Sr2TbRuO6 in P21/c by DFT-HSE06 (remark: 4f levels left out) → calculated minimum direct energy gap 2.56 eV
C5H5BF4KNO in Pbcm by DFT-HSE06 → calculated minimum direct energy gap 5.01 eV, calculated E_g^SOC 4.98 eV
Ba2Sr(BO3)2 in C2/m by DFT-HSE06 → calculated minimum direct energy gap 5.33 eV, calculated E_g^SOC 5.33 eV
Rb2ThI5Cl in I4mm by DFT-HSE06 → calculated minimum direct energy gap 3.71 eV, calculated E_g^SOC 3.46 eV, calculated smallest same-k valence-to-conduction gap with SOC 3.46 eV